DFT results

ordered Zr0.25Ti1.75N (Amm2) (+1.6% [100] uniaxial strain) was studied in r2SCAN, where its maximum distance from N to its first-shell neighbors equals 2.220 Å and its avg. transverse strain εT equals -0.348 %. Hf2FeIr2CoGa2 (P-4m2) was studied in PBEsol, where its net spin moment equals 0.10 μB per atom. face-centered cubic gold was studied in PBEsol (remark: doubtful: two programs disagree under PBEsol), where its reflectance (589 nm) equals 65.79 %, its RI at 589 nm equals 1.032, its extinction coefficient at 589 nm equals 2.817 and its RI at 193 nm equals 1.633. As measured, it has a refractive index of 0.18 (at 590 nm, electropolished). Within PBEsol, CuInSnO4 (Imma) is found to have a formation energy of -1.30 eV/atom. Within r2SCAN, Ba2YZrO6 (C2/m) (P = 5 GPa) is found to have a cell parameter a of 10.38 Å, a b of 5.981 Å, a lattice constant c of 6.052 Å, a mass density of 5.974 g/cc, an average nearest-neighbor distance of 2.210 Å and a distance from zirconium to the closest atom in its first coordination shell of 2.080 Å. MoAlO2 (R-3m) was studied in PBEsol, where its atomic volume equals 10.9 Å^3/atom. Within PET-OMat-S (machine-learned potential), Pb3Hg2S4Se (I-4m2) (remark: without LO-TO splitting) is found to have a highest-frequency Γ mode without LO–TO splitting of 233 cm⁻¹. ZrMo2Se8 (P-3m1) was studied in r2SCAN+D3(BJ), where its electron band mass equals 0.72 m0. Ag3HfF7 (R3m) was studied in LDA, where its calculated direct band gap equals 1.292 eV. Cd2Mg4S5Se (P3m1) (strained +3% in shear between [11-20] and [0001]) was studied in PBE0, where its calculated direct band gap equals 2.973 eV. Within Stillinger-Weber (force field), ordered Hg0.75Zn0.25Se (Amm2) is found to have a Hill-averaged shear modulus GH of 21.16 GPa, a VRH Young's modulus of 56.34 GPa, a Hill-averaged Poisson ratio of 0.332, a longitudinal acoustic velocity (polycrystalline average) of 3.315 km s⁻¹, an aggregate shear-wave velocity VS of 1.664 km s⁻¹ and an elastic Debye temperature θD of 185.9 K. Within HSE06, CdZn2O3 (P3m1) is found to have a calculated Eg of 1.25 eV. Within r2SCAN, MnFeGe (Pmmn) (+1.6% biaxial strain in the (001) plane) is found to have an atomic volume of 13.7 Å^3/atom. Zr4WMn5 (P4/mmm) was studied in WC, where its net spin moment equals 0.16 μB per atom. NbVFe6 (P-6m2) was studied in MACE-MPA-0 (machine-learned potential), where its formation energy equals 0.04 eV/atom. MnGa2 (P4/mmm) was studied in SCAN, where its near-Fermi-level density of states (DOS, window half-width ≈ 0.2 eV) equals 0.347 states/eV per atom, its mean Fermi velocity ⟨vF⟩ equals 6.357 10⁵ m/s, its degree of spin polarisation around EF equals 5.89 % and its largest local spin magnetic moment μ_spin equals 2.260 μ_B.